Simulation summary

## NaInTe2 [P-3m1]
PET-OMat-S (machine-learned potential) results
compression modulus: 27 GPa

## BaSr5S2Se4 [Cm, #8]
MACE-MPA-0+D3(BJ) (machine-learned potential) results
compression modulus: 46 GPa

## Ti3Zn2Ga [P4/mmm]
PBEsol results
compression modulus: 125 GPa

## Fe2Ni3Pd [P4/mmm, #123]
r2SCAN results
compression modulus: 195 GPa

## BeGePAs [I212121, #24]
PBEsol results
compression modulus: 82 GPa

## CoPd2Si6 [P-3m1, #164]
PET-OMat-S (machine-learned potential) results
remark: doubtful: it relaxed to a cell whose proportions differ from the given one's by over 8%
compression modulus: 134 GPa

## RbSnAs [R3m, #160]
PBEsol results
compression modulus: 28 GPa

## LaCu4Zn2 [I4/mmm]
PBEsol results
compression modulus: 107 GPa

## InGaAsBi [P3m1]
HSE06 results
compression modulus: 49 GPa

## Sr2Mg2Pt2Si3Ge [C2, #5]
HSE06 results
compression modulus: 83 GPa

## ZrGaAl2 [I4/mmm, #139]
HSE06 results
compression modulus: 110 GPa

## Ti2Pt2SiGe [P-4m2, #115]
PET-OMAD-S (machine-learned potential) results
compression modulus: 164 GPa

## ZnHg5Se4Te2 [P3m1]
optPBE-vdW results
compression modulus: 39 GPa

## HfMoB2 [Amm2, #38]
PET-OMAD-S (machine-learned potential) results
compression modulus: 231 GPa

## SbTlF6 [R-3]
PBEsol results
compression modulus: 2 GPa

## Cs2AcLaSe3S [Pm]
PET-MAD-S 1.6 (machine-learned potential) results
compression modulus: 34 GPa

## LaIrSiN [P4/nmm]
PBEsol results
compression modulus: 175 GPa

## GaAl4BAs6 [Cm, #8]
PBEsol results
compression modulus: 77 GPa

## Ga3AlBSb5 [Imm2, #44]
PBEsol results
compression modulus: 59 GPa

## Ba2SrCu3O6 [C2/m, #12]
PBEsol results
compression modulus: 114 GPa

## Ba2ScAuO4 [P4/mmm, #123]
MACE-MPA-0 (machine-learned potential) results
compression modulus: 86 GPa

## W2CuPt [P4/mmm, #123]
PBEsol results
compression modulus: 283 GPa

## Hg2Zn4S3Te3 [P3m1, #156]
SG4 results
compression modulus: 55 GPa

## HgZn3SeTe3 [Pmm2, #25]
Stillinger-Weber (force field) results
compression modulus: 58 GPa